r2SCAN meta-GGA predicts that orthorhombic CrMo3B4 [Imm2] has a worst-axis resistivity scaling figure of merit ρ_0 × λ of 24.0 ×10⁻¹⁶ Ω m².